{"compound": "SeS2", "space_group": "P1", "system": "Te substituting for Se (site 1 of 2), 1 in 12", "method": "rVV10", "lattice constant a [Å]": 4.424, "lattice constant b [Å]": 6.311, "lattice constant c [Å]": 6.262, "mean distance from the doped site to its 2 nearest neighbours [Å]": 2.546, "change in volume per atom [%]": -0.182}
{"compound": "R-Nb2O5", "space_group": "C2/m", "system": "Si substituting for O (next to 2 Nb), 1 in 30", "method": "r²SCAN", "lattice constant a [Å]": 12.98, "lattice constant b [Å]": 3.787, "lattice constant c [Å]": 4.034, "mean distance from the doped site to its 2 nearest neighbours [Å]": 2.065, "change in volume per atom [%]": 0.944}
{"compound": "MoWTa2S8", "space_group": "P3m1", "system": "Y_{Ta} center (site 1 of 2), 1-in-6 replacement", "method": "r2SCAN+rVV10", "lattice constant a [Å]": 3.291, "lattice constant c [Å]": 24.69, "mean distance from the doped site to its 6 nearest neighbours [Å]": 2.635, "change in volume per atom [%]": 2.602}
{"compound": "Cu3Ni4Pd", "space_group": "P2/c", "system": "In_{Pd} center, 1-in-4 replacement", "method": "r²SCAN", "lattice constant a [Å]": 4.370, "lattice constant b [Å]": 5.145, "lattice constant c [Å]": 8.404, "mean distance from the doped site to its 12 nearest neighbours [Å]": 2.598, "change in volume per atom [%]": 1.052}
{"compound": "BeCN2", "space_group": "I-42d", "method": "r²SCAN", "lattice constant a [Å]": 7.722, "lattice constant c [Å]": 5.053}
{"compound": "MgSr2Ba", "space_group": "C2/m", "system": "Mn_{Mg} center, 1-in-8 replacement", "method": "GGA-PBEsol", "lattice constant a [Å]": 8.356, "lattice constant b [Å]": 8.361, "lattice constant c [Å]": 11.13, "mean distance from the doped site to its 8 nearest neighbours [Å]": 3.514, "change in volume per atom [%]": -1.298}
{"compound": "MoNi6Zn", "space_group": "P4/mmm", "method": "r²SCAN", "lattice constant a [Å]": 3.570, "lattice constant c [Å]": 7.072, "density [g/cm³]": 9.458, "mean distance to the nearest neighbour [Å]": 2.509, "mean distance from Ni to its 12 nearest neighbours [Å]": 2.517}
{"compound": "PdMnTe2", "space_group": "R3m", "method": "r2SCAN+rVV10", "lattice constant a [Å]": 4.120, "lattice constant c [Å]": 20.91}
{"compound": "Zr4BN2", "space_group": "Cmcm", "system": "F_{N} center, 1-in-12 replacement", "method": "r²SCAN", "lattice constant a [Å]": 3.329, "lattice constant b [Å]": 10.75, "lattice constant c [Å]": 11.21, "mean distance from the doped site to its 6 nearest neighbours [Å]": 2.408, "change in volume per atom [%]": 0.449}
{"compound": "Al4Au2YSi", "space_group": "P4/nmm", "system": "Pt_{Au} center (5-fold site), 1-in-8 replacement", "method": "r²SCAN", "lattice constant a [Å]": 5.933, "lattice constant c [Å]": 8.344, "mean distance from the doped site to its 5 nearest neighbours [Å]": 2.464, "change in volume per atom [%]": -0.345}
{"compound": "In8PAs6Sb", "space_group": "Fmm2", "method": "r²SCAN", "lattice constant a [Å]": 8.691, "lattice constant b [Å]": 17.36, "lattice constant c [Å]": 12.25}
{"compound": "Zn7BeTe8", "space_group": "Amm2", "system": "Cd_{Zn} center (site 2 of 4), 1-in-14 replacement", "method": "r²SCAN", "lattice constant a [Å]": 8.619, "lattice constant b [Å]": 8.608, "lattice constant c [Å]": 12.14, "mean distance from the doped site to its 4 nearest neighbours [Å]": 2.801, "change in volume per atom [%]": 1.314}